{"compound": "monoclinic Bi4NiScZn3", "space_group": "P2_1/m, no. 11", "method": "r²SCAN+rVV10", "volume [Å³ per atom]": 23.0}
{"compound": "CoNiPd2", "space_group": "I4/mmm", "method": "r2SCAN", "density [g/cm³]": 10.54, "energy above competing phases [meV/atom]": 81, "cohesive energy [eV/atom]": 4.34, "states at Fermi level [per eV per atom]": 1.17}
{"compound": "Sr8YV3O16", "space_group": "I4/m", "method": "r²SCAN+U", "net moment [μB per atom]": 0.00}
{"compound": "trigonal Co2GeSn2", "space_group": "P-3m1, no. 164", "method": "r2SCAN", "density [g/cm³]": 6.23, "energy above competing phases [meV/atom]": 82, "cohesive energy [eV/atom]": 3.93, "states at Fermi level [per eV per atom]": 0.33}
{"compound": "Zn2Fe3In6VO18", "space_group": "P-62m", "method": "r²SCAN+U", "gain of a spin spiral over the lowest collinear order [meV per magnetic atom]": 0.0, "twist of the spin spiral [° per nm]": 0, "angle from collinear of the spiral's nearest spins that turn [°]": 0.00}
{"compound": "triclinic O7Y2Zr2", "space_group": "P1, no. 1", "method": "diffusion Monte Carlo on cohesion (with LDA's fixed nodes)", "cohesive energy by diffusion Monte Carlo [eV per atom]": 7.47}
{"compound": "monoclinic Ga7Ge2", "space_group": "C2/m, no. 12", "method": "r2SCAN", "volume [Å³ per atom]": 20.4}
{"compound": "tetragonal CuLi2O4V", "space_group": "I-42m, no. 121", "method": "r²SCAN+U", "shear modulus [GPa]": 35, "Young's modulus [GPa]": 93}